* cubic Ti3TaN4 (Pm-3m): r2SCAN bulk modulus B0 313 GPa